Simulation summary

1. a-SiO2 with a surface OH coverage of 4.1 per nm², reaction O-[C4H12NSi]* + Hf(OiPr)4 → O-Hf(OiPr)3* + [C4H12NSi]OiPr (Hf(OiPr)4 = tetraisopropoxohafnium) at a full inhibitor layer of bis(dimethylamino)dimethylsilane (bound by SiMe2(NMe2)2 + H* → SiC4H12N* + C2H7N; 2.1 per nm²), at a gas pressure of 10 Pa, in a 1.45 nm² simulation cell: transition-state theory on r²SCAN+rVV10 (remark: not checked against measurements; an unconfirmed saddle; one patch of a glass that a learned potential made; the slab has a lower form; with estimated vibrations) log10 of the net rate per site in s⁻¹, ignoring competing reactions (150 °C) -12.8, log10 of the net rate per site in s⁻¹, ignoring competing reactions (250 °C) -11.3, log10 of the net rate per site in s⁻¹, ignoring competing reactions (350 °C) -10.3